Co2Cu5Ni5 (C2/m) / r²SCAN / average volume per atom: 11.0 A^3/atom
WPd (P4/nmm) / MS-PBEl / formation enthalpy: 0.12 eV/atom
Sc6AlGaN8 (C2) / DFT-LDA / effective mass of electrons: 0.33 m_0
ZnTiCl6 (Fm-3m) / GGA-PBEsol / density: 2.528 g/cm3 / average nearest-neighbour interatomic distance: 2.340 Å / lattice constant a: 9.496 Å / mean Cl-site bond distance (CN = 2): 2.374 Å